DFT results

Within vdW-DF-cx, a (100)-oriented CSi<sub>7</sub> surface (space group C2/m) (thickness t = 3.7 Å) is found to have a work function of 4.61 eV.
The (101) surface of Nb4Sn3 (space group I4/mmm) (7.0 Å film) was studied in HISS, where its work function equals 3.71 eV.
a (10-10)-oriented Mn<sub>2</sub>AlO<sub>6</sub> surface (space group P-31m) (thickness t = 16.3 Å) was studied in PBEsol, where its work function equals 6.04 eV.
Within r2SCAN, a (100)-oriented Ni<sub>7</sub>As<sub>2</sub>Te surface (space group I4/mmm) (thickness t = 7.6 Å) is found to have a work function of 4.74 eV.
Within BLYP+D3(BJ), a (010)-oriented Ba<sub>4</sub>SrAu surface (space group P2<sub>1</sub>/m) (thickness t = 12.5 Å) is found to have a work function of 0.41 eV.
Within r2SCAN, a (110)-oriented Mg<sub>2</sub>La<sub>3</sub>In surface (space group P4/mmm) (thickness t = 8.3 Å) is found to have a work function of 3.26 eV.
a (100)-oriented W<sub>2</sub>NiP<sub>3</sub> surface (space group C2/m) (thickness t = 12.1 Å) was studied in PBEsol, where its work function equals 4.72 eV.
a (110)-oriented ScHf<sub>3</sub>Pt<sub>2</sub> surface (space group Pmc2<sub>1</sub>) (thickness t = 7.9 Å) was studied in BLYP, where its work function equals 3.06 eV.
Within PBEsol, a (110)-oriented Mn<sub>8</sub>Si surface (space group I4/mmm) (thickness t = 5.2 Å) (remark: doubtful) is found to have a work function of 4.86 eV.
a (010)-oriented Sc<sub>3</sub>Hf<sub>2</sub>NbN<sub>6</sub> surface (space group C2/m) (thickness t = 14.1 Å) was studied in HSE06, where its work function equals 2.70 eV.
a (110)-oriented D03 V<sub>3</sub>Al surface (thickness t = 4.2 Å) was studied in r2SCAN, where its work function equals 4.41 eV.
a (100)-oriented HfTi<sub>2</sub>Ga<sub>2</sub> surface (space group P4/mbm) (thickness t = 10.8 Å) was studied in rev-vdW-DF2, where its work function equals 4.14 eV.